First-principles data

amorphous In-Nb oxide (In:Nb = 5:1) was studied in r²SCAN (remark: a learned potential made the glass; not checked against measurements), where its percentage of O atoms with coordination number 2 equals 6 %, its percentage of O atoms with coordination number 3 equals 53 %, its percentage of O atoms with coordination number 4 equals 40 % and its percentage of O atoms with coordination number 5 equals 0 %.